Calculated properties

GGA-PBE run on Mo₂S₃Se₃W in Cm, monoclinic, 2D sheet, 2 ML finished: average electron effective mass = 0.47 m₀
GGA-PBEsol run on GeO₈SnTi₂ in R3m, rhombohedral finished: average electron effective mass = 1.76 m₀